First-principles data

When an O atom (bonded to 1 In, 1 Ga and 1 Zn; 3.14 Å from the defect) at an O vacancy holding one H (charge -1; as H on metal; the missing O was bonded to 2 In, 1 Ga and 1 Zn; nearest metals Zn at 1.9 Å, Ga at 2.0 Å, In at 2.6 Å, In at 2.8 Å and Ga at 3.2 Å) in low-density amorphous structure of InGaZnO$_4$ at 5.53 grams per cubic centimetre is calculated with HSE06 on r²SCAN geometries (remark: such values missed their lab check; a learned potential made the glass; metals trap two of the electrons, and in HSE06 such forms are almost never as stable as charge +1), the NQCC C_Q for ¹⁷O is 5.94 MHz.

We ran PBEsol on rescaled r²SCAN geometries on hydrogen trapped by the silicon vacancy in hexagonal palladium silicide (Pd$_2$Si) (space group P-62m, No. 189) (symmetry-distinct Si site of lowest energy, H–Pd coordination number 3, vacancy creation included, H$_2$ gas and elemental Si as reservoirs) (remark: not checked against measurements) and found that its solution energy without ZPE correction is 2.71 eV and its ΔE$_{sol}$ (with r2SCAN ZPE correction) is 2.73 eV.

When Mn-doped Ta(110) (one substitutional dopant, site 2.2 Å below the surface) is calculated with BEEF-vdW on rescaled rev-vdW-DF2 geometries (remark: the same calculation in rev-vdW-DF2 missed its lab check on pure metals; a lower magnetic state may have been missed), the E$_f$(Mn_Ta) referenced to a free Mn atom and solid Ta is -3.27 eV.

We ran ωB97M-V//PBE0-D3(BJ) on the gas-phase reaction SeH(NCO) → Se + HNCO (remark: not checked against measurements) and found that its enthalpy change of the reaction at 298 K is 89.7 kJ mol⁻¹, its Gibbs free energy change of the reaction at 298 K and 1 bar is 57 kJ mol⁻¹, its Gibbs free energy change of the reaction at 500 K and 1 bar is 34 kJ mol⁻¹ and its Gibbs free energy change of the reaction at 700 K and 1 bar is 11 kJ mol⁻¹.